Simulation summary

We ran HSE on Cu2BeMgF8 (space group P-1) (remark: doubtful: the cell and its end members may not have kept one structure) and found that its enthalpy of mixing ΔH_mix from the P21/c end members MgCuF4 and BeCuF4 is 9.009 meV/atom.
We ran LAK on Mo2Ti2C3 (space group I4/mmm) (remark: doubtful: it includes the strain energy of another functional's geometry) and found that its ΔE_f is -0.4 eV per atom.
When ZnZrSc (space group P4/nmm) is calculated with mBEEF (remark: doubtful: the cell isn't fully relaxed), the cell volume per atom is 21 A^3/atom.
Experiment gives unstrained Mn4N (Pm-3m) an ordered moment of 3.8 μB (for Mn, 1a site). We ran r²SCAN+SOC on epsilon-tetramanganese nitride (+0.5% uniaxial strain along [001]) and found that its electronic density of states near the Fermi level (within about 0.2 eV) is 0.857 states/eV per atom, its highest spin magnetic moment among all atomic sites is 3.894 Bohr magnetons and its maximum absolute m_orb over all atomic sites is 0.004 Bohr magnetons.